We ran transition-state theory on optB88-vdW//r²SCAN+rVV10 on the reaction [C7H5O2]* + Hf(NMe2)4 → NMe2* + [C7H5O2]Hf(NMe2)3* (Hf(NMe2)4 = tetrakis(dimethylamido)hafnium) at a full inhibitor layer of benzoic acid (bound by PhCOOH + OH* → C7H5O2* + H2O; 5.0 per nm²) on OH-terminated amorphous HfO2 (6.7 OH nm⁻²) (1.19 nm² cell, gas at 10 Pa) (remark: not checked against measurements; from a constrained structure, not a true saddle; one patch of a glass that a learned potential made; the final products' energy is unknown; with estimated vibrations) and found that its log10 of the net rate per site in s⁻¹ at 150 °C, ignoring competing reactions is -78.5, its log10 of the net rate per site in s⁻¹ at 250 °C, ignoring competing reactions is -65.0 and its log10 of the net rate per site in s⁻¹ at 350 °C, ignoring competing reactions is -55.8.